First-principles data

* Na3Eu(CO3)3 [Ama2]: DFT (r2SCAN) maximum phonon frequency 1582 1/cm, highest zone-center longitudinal optical phonon frequency 1582 1/cm, average phonon frequency ⟨ω⟩ 506 1/cm, Debye characteristic temperature from the first moment of the phonon spectrum 972 K, largest phonon band gap 328 1/cm, zero-point energy (ZPE) 94.2 meV/atom